Computed values

formula & space group & case & method & remark & E$_f$ [eV per atom] \\
\hline
NiFeTa$_3$ & Cmmm, #65 & 1 + 1 superlattice & DFT-LDA & doubtful: it includes the strain energy of another functional's geometry & -0.06 \\
Nb2Mo4Co3Ru3 & Pmm2 & 2 + 2 superlattice & MACE-MPA-0 (machine-learned potential) & - & 0.16 \\
Zn$_4$Cu$_2$La$_2$SiGe & Pmm2, #25 & 1 + 1 superlattice & SOGGA & - & -0.46 \\
Ga$_2$AuPdZr$_2$ & P$\bar{3}$m1, #164 & 2 + 2 superlattice & HSE & - & -0.75 \\